DFT results

r2SCAN+rVV10 predicts that the reaction O-GaEt2* + H2O2 → O-GaEt(OOH)* + C2H6 (co-reactant's ligand exchange; following O-H* + GaEt3 → O-GaEt2* + C2H6; the grafted Ga is bonded to one O and one OH of the surface) on OH-terminated α-cristobalite SiO2(101) with 4.9 OH nm⁻² as single silanols (cell area 1.63 nm²) has a TS bond length of the new Ga-O bond of 2.08 Å, a TS bond length of the new H-O bond of 1.41 Å, a TS bond length of the new H-C bond of 1.38 Å, a transition-state O-H bond length, shorter of the two bonds broken of 1.06 Å, a transition-state O-H bond length, longer of the two bonds broken of 1.30 Å and a TS bond length of the scissile Ga-C bond of 2.15 Å.